DFT results

crystal	space group	system	functional	remark	result	experiment
(010)-oriented WMoC surface	Pna21	9.1 Å thick film	MACE-MPA-0 (machine-learned potential)	-	surface energy 3.2 J/m2	-
Ti3Cr2N5	C2/m	(100) surface, 16.7 Å film	PBEsol	-	surface energy 2.5 J/m2	-
C54 TiGe2	Fddd	(001) surface, 8.8 Å film	PET-OMAD-S (machine-learned potential)	-	surface energy 1.6 J/m2	-
tungsten ditelluride (WTe2)	-	neutral antisite W on the Te sublattice (W_Te) in a sheet, 36-atom supercell	r²SCAN	-	work function 4.0 eV	-
ordered Mg0.5Cd0.5I2	C2/m	2D sheet, thickness of 4 layers	PBE0@PBE	-	ionization energy 7.3 eV	-
CoIrSi4	P4/mmm	-	PBE	-	volume 14 Å³/atom	-
ScYO3	R3c	neutral Y monovacancy (V_Y), 30-atom supercell	PBEsol	-	theoretical widest gap near the Fermi level 3.884 eV; theoretical gap between filled and empty levels 0.000 eV	ScYO3 (amorphous): band gap 6.0 eV (film)
(110)-oriented rock-salt lead selenide surface	-	8.6 Å thick film	r2SCAN+rVV10	doubtful: it includes the strain energy of another functional's geometry	surface energy 0.4 J/m2	-
ordered Sc0.75Al0.25N	I4/mmm	substitutional O on the N site (O_N) (next to 1 Al and 5 Sc), 1-in-16 replacement	PBE	-	lattice constant a 4.443 Å; lattice constant c 8.792 Å; mean distance from the doped site to its 6 nearest neighbours 2.258 Å; change in volume per atom -0.351 %	-
ordered GaAs0.6Sb0.4	Cm	-	PBE+D3(BJ)	doubtful: it includes the strain energy of another functional's geometry	energy of formation -0.2 eV/atom	-
Pd4Al3Ge	R3	-	PW91	-	theoretical band gap 0.0 eV	-
WMoSeTe3	P3m1	neutral W-on-Se antisite, 24-atom cell, from the pure elements	PET-OMAD-S (machine-learned potential)	doubtful: it includes the strain energy of another functional's geometry	defect formation energy 5.4 eV	-
TiTaSi4	Amm2	neutral antisite Si on the Ti sublattice (Si_Ti), vs. pure elements, 30 atoms/cell	PET-OMAD-S (machine-learned potential)	-	defect formation energy 3.9 eV	-
Ta5NbC6	C2/m	-	PBE	-	shortest distance between two atoms 2.220 Å	-
Hf2ZrTiO8	I-42m	neutral Hf monovacancy (V_Hf), vs. pure elements, 24 atoms/cell	SevenNet-0 (machine-learned potential)	-	defect formation energy 15.9 eV	-
(110)-oriented ordered In0.5Al0.5N surface	I-42d	5.0 Å thick film	PBE0@PBE	-	theoretical band gap 2.4 eV	In0.5Al0.5N (alloy, wurtzite, P63mc): optical gap 2.56 eV (film, sputtered on sapphire, degenerate n-type 10^20-10^21 cm-3, Burstein-Moss shifted)
Ga2AlAs3	Imm2	(100) surface, 10.2 Å film	HSE06@PBE	-	electron affinity 3.9 eV	-
(110)-oriented c-boron nitride surface	-	9.0 Å thick film	PBEsol	-	electron affinity 4.5 eV	BN (cubic, F-43m): electron affinity -0.3 eV
ZrTiInN	P-6m2	-	PBE	-	density of states within about 0.4 eV of the Fermi level 0.512 states/eV per atom	-
NbW3Te6S2	-	sheet	r2SCAN+rVV10	-	density of states within about 0.4 eV of the Fermi level 0.400 states/eV per atom	-
(100)-oriented Au3CuSn4 surface	C2/m	5.5 Å thick film	PBE	-	mean distance to the nearest neighbour 2.703 Å; distance between the film's outermost nuclei 5.207 Å; shortest distance between two atoms 2.606 Å	-
rock-salt TaC	Fm-3m	-	r²SCAN	-	density of states within about 0.4 eV of the Fermi level 0.289 states/eV per atom	-
(11-20)-oriented AgCu surface	P3m1	6.9 Å thick film	PET-OMat-S (machine-learned potential)	-	surface energy 1.0 J/m2	-
RuCoGa2	P4/mmm	-	LDA	-	volume 12 Å³/atom	-
ordered Sn0.75Ge0.25O2	Cmmm	substitutional Sb on the Sn site (Sb_Sn) (site 1 of 2), 1-in-6 replacement	PET-OMat-S (machine-learned potential)	-	substitution energy 1.2 eV	-
In6Ga6S6TeSe5	P31m	-	PET-OMat-S+D3(BJ) (machine-learned potential)	-	energy of formation -0.5 eV/atom	-
(0001)-oriented Sr3CrN3 surface	P63/m	13.1 Å thick film	PW91	doubtful	work function 2.5 eV	-
InGaAsSb	P3m1	(11-20) surface, 10.7 Å film	r²SCAN	-	theoretical band gap 1.1 eV	-
indium arsenide (InAs)	-	thin film exposing the (110) face, thickness of about 9 Å, with substitution of the outermost As by N	RPBE+D3(BJ)	-	ionization energy 4.7 eV	-
cobalt (Co)	-	thin film exposing the (111) face, thickness of about 8 Å, with substitution of the outermost Co by Au	RPBE	-	net moment 0.8 μB/atom	-
Ta3C2N	R32	-	PBEsol	-	density of states within about 0.4 eV of the Fermi level 0.607 states/eV per atom; shear modulus (Hill average) 194.2 GPa; Young's modulus (Hill average) 486.2 GPa; highest zone-centre vibration of the computed cell 606.4 cm⁻¹; energy of mixing from TaN and TaC in the P-6m2 structure -24.20 meV/atom; Poisson's ratio (Hill average) 0.252	-
Ti2HfCN2	Imm2	-	r²SCAN	-	lattice constant a 3.101 Å; lattice constant b 4.358 Å; lattice constant c 9.327 Å	-